Simulation summary

Crystal  Symmetry  Case  Theory  Remark  Result
HfZrO4  Pc  Al on Hf's site next to W on Hf's site, polar orthorhombic phase, Hf and Zr in alternate (001) planes, charge +1, atom: O with 1 Al at 2.05 Å, 2 Zr at 2.17 to 2.43 Å and 1 W at 2.19 Å, 2.1 Å from the defect  r2SCAN  -  net Bader charge on O in the ground state -1.36 e; Δq_Bader(O) relative to the pristine bulk -0.02 e
gas-phase dissociative electron attachment e⁻ + P(SiMe3)Cl2 → P(SiMe3)Cl + Cl⁻  -  -  B2GP-PLYP-D3(BJ)//ωB97X-D3(BJ)  not checked against measurements  thermochemical threshold E_th(0 K) -0.20 eV